First-principles data

Q: What does r2SCAN+D3(BJ) give for cubic RbCdF3 (Pm-3m)?
A: The V/N is 17.0 A^3/atom.

Task: estimate the MACE-MPA-0 (machine-learned potential) result for ZrNiSi₂ (Cmcm).
Answer: V/N 14.7 A^3/atom